DFT results

When ordered In<sub>0.4</sub>Al<sub>0.6</sub>P (R3m) is calculated with PBE, the volume is 23 Å³/atom.
When Co3 Fe2 Pt3 (P4mm) is calculated with PET-OMat-S (machine-learned potential), the shear modulus (Hill average) is 88.51 GPa, the Young's modulus (Hill average) is 220.2 GPa, the elastic constant C11 is 215.4 GPa, the elastic constant C12 is 101.3 GPa, the elastic constant C13 is 110.8 GPa and the elastic constant C33 is 213.8 GPa.
We ran PBE on an isolated sheet of gallium(II) sulfide (-0.75% uniaxial strain in its plane, at right angles to a shortest lattice vector) and found that its electron affinity is 3.6 eV.
We ran PBE on Fe1 Mn1 Ni2 (C2/m) (remark: not the ground state) and found that its volume is 11 Å³/atom.
When Cr2 Cu1 Ga1 Se6 (R3) (-0.5% uniaxial strain along [0001]) is calculated with HSEsol, the largest spin moment on one atom is 3.075 μB.
When Ge4 S1 Se2 Te1 (Pm) is calculated with rev-vdW-DF2, the shortest distance from Se to its first shell of neighbours is 2.577 Å and the longest distance from Se to its first shell of neighbours is 2.618 Å.
We ran LDA on F6 In1 K1 Rb2 (Fm-3m) and found that its theoretical band gap is 5.2 eV.
When Hf1 Nb1 O8 Ti2 (Cmmm) is calculated with PBE, the net moment is 0.1 μB/atom.
We ran vdW-DF-cx on TiCoCuAl (P4mm) (+1.6% biaxial strain in the (001) plane, other dimensions held) and found that its theoretical band gap is 0.0 eV.
We ran PBEsol on Sr2CaF6 (Immm) (at 10 GPa) and found that its static permittivity is 6.
When rock-salt aluminum arsenide (Fm-3m) is calculated with LDA, the density of states within about 0.2 eV of the Fermi level is 0.426 states/eV per atom and the mean Fermi velocity is 7.308 10⁵ m/s.
We ran PBEsol on C15 ScAl<sub>2</sub> (at 10 GPa) and found that its lowest optical phonon at the zone centre (negative if imaginary) is 175.9 cm⁻¹.